First-principles data

We ran r²SCAN on the point defect Mg<sub>Li</sub> in Li<sub>2</sub>TlAsS<sub>4</sub> [I-42m] (1/8 substitution) and found that its lattice constant a is 6.630 Å, its cell length c is 8.297 Å, its average of the 4 shortest interatomic distances from the doping site is 2.494 Å and its change in cell volume per atom is 0.531 %. When CaGa<sub>2</sub>SnO<sub>6</sub> [R-3] is calculated with GGA-PBEsol, the E<sub>f</sub> is -2.12 eV per atom. We ran HSE06+D3(BJ) on the neutral point defect V<sub>H</sub> (site 3 of 3) in LiH<sub>3</sub>NI [P2<sub>1</sub>] (calculated in a cell of 24 atoms) (remark: doubtful: differences from other cells or methods may come from unequal k-meshes, smearings or other settings) and found that its maximum local spin moment is 0.312 μ_B. When ordered Hf<sub>0.5</sub>Zr<sub>0.5</sub>Zn<sub>2</sub> [Immm] is calculated with HISS, the mean density of states in a window of roughly ±0.2 eV centred on E<sub>F</sub> is 0.446 states/eV per atom. We ran SOGGA11 on the point defect Ni<sub>Cu</sub> in chalcopyrite CuInTe<sub>2</sub> (1/10 substitution) (remark: doubtful: the moment doesn't fit the electron count, so bands are partly filled on this k-mesh) and found that its theoretical occupied-unoccupied gap is 0.000 eV. We ran GGA-PBEsol on the point defect Be<sub>Al</sub> (site 1 of 2) in In<sub>3</sub>Ga<sub>3</sub>Al<sub>2</sub>As<sub>8</sub> [Cm] (1/6 substitution) and found that its lattice constant a is 7.098 Å, its lattice parameter b is 4.099 Å, its cell length c is 26.96 Å, its average of the 4 shortest interatomic distances from the doping site is 2.315 Å and its change in cell volume per atom is -1.315 %. When the (110) surface plane of V<sub>8</sub>Au [I4/mmm] (18.8 Å thick film) is calculated with HISS, the mean density of states in a window of roughly ±0.2 eV centred on E<sub>F</sub> is 0.702 states/eV per atom. We ran ωB97X on AgCu<sub>2</sub>PS<sub>4</sub> [Pmn2<sub>1</sub>] and found that its theoretical maximum gap around the Fermi energy is 7.264 eV and its theoretical occupied-unoccupied gap is 7.264 eV. We ran HSE on LaAu<sub>2</sub> [Imma] and found that its theoretical band gap E<sub>g</sub> is 0.00 eV. When the (010) surface plane of MgHgZnS<sub>3</sub> [Imm2] (8.0 Å thick film) is calculated with HSE, the conduction band minimum below the vacuum level is 3.84 eV. We ran r2SCAN+SOC on the neutral point defect V<sub>Ta</sub> (5-fold site) in Sc<sub>2</sub>Ta<sub>3</sub>C<sub>4</sub> [C2/m] (27 atoms per supercell, pure elements as reference) and found that its energy of formation is 5.47 eV. When the neutral point defect v<sub>C</sub> (site 1 of 6) in Ta<sub>3</sub>NbV<sub>2</sub>C<sub>6</sub> [P3m1] (48 atoms per supercell, pure elements as reference) is calculated with PET-OMAD-S (machine-learned potential), the energy of formation is 0.23 eV. We ran SevenNet-l3i5 (machine-learned potential) on BaGaTaO5 [C2/c] (remark: without LO-TO splitting) and found that its highest-frequency Γ mode without LO–TO splitting is 853 1/cm. We ran DFT-LDA on the (100) surface plane of PbFCl-type GdOCl (9.7 Å thick film) (remark: doubtful: it includes the strain energy of another functional's geometry) and found that its specific surface energy is 0.98 J m-2. We ran r²SCAN on the (110) surface plane of TaRuCoGa [F-43m] (4.3 Å thick film) (remark: doubtful) and found that its workfunction is 4.47 eV. We ran SG4 on a neutral O vacancy (site 4 of 4) in YLuNb2O8 [P2] (24-atom cell) and found that its theoretical maximum gap around the Fermi energy is 2.670 eV and its theoretical occupied-unoccupied gap is 0.617 eV.